When orthorhombic YNiPb [Pnma] is calculated with r²SCAN, the total magnetic moment per atom is 0.0 μB/atom.
When the dilute limit of Nb doping in orthorhombic Ta5Au [Cmmm] is calculated with r²SCAN, the enthalpy of solution of Nb is -0.56 eV, the solution enthalpy ΔH_sol of Nb at the solid solubility limit is -0.49 eV and the Nb solute misfit volume ΔV is 1.1 Å3.
We ran r²SCAN on trigonal K3BrCl2 [P-3m1] and found that its total magnetic moment per atom is 0.0 μB/atom.
When cubic SrMg31Ge16 [I-43m] is calculated with B3LYP, the mean atomic volume is 22 A^3/atom.
When orthorhombic TbNiGe2(111) surface [Cmcm] (spin-restricted) is calculated with GGA-PBEsol, the vacuum work function is 4.2 eV.
When Ge3As2Te6 [R-3m] is calculated with HSE06+D3, the E_form is 0.0 eV/atom.
We ran r²SCAN on orthorhombic Ca3Ag3In8(100) surface [Immm] (remark: on (100), nearest to Ca) and found that its energy barrier for dissociating gaseous H2 on the surface (r²SCAN) is 0.25 eV, its ΔE‡_diss(H2*, r²SCAN) is 0.36 eV and its r²SCAN transition state energy for dissociative chemisorption of H2 is 0.25 eV.
When tetragonal Cs3PdBr5(100) surface [P4/mbm] is calculated with r2SCAN+rVV10, the ionisation energy is 5.3 eV.
When tetragonal UNiAs2 [P4/nmm] is calculated with GGA-PBEsol, the D_calc is 10.86 g/cm^3, the E_compound − E_competing phases is -14 meV per atom and the density of states at the Fermi energy is 1.01 per eV per atom.
When La2ZrSe5 [Pnma] is calculated with a fit to the RPA's screening (on r2SCAN's bands), the range-separation parameter μ is 1.28 Å⁻¹.
We ran r²SCAN on triclinic Sc5C2Cl9 [P-1] and found that its E_form is -2.0 eV/atom.
We ran r²SCAN on monoclinic Sc2Ta3Ge4 [P21/c] and found that its B_0 is 139 GPa.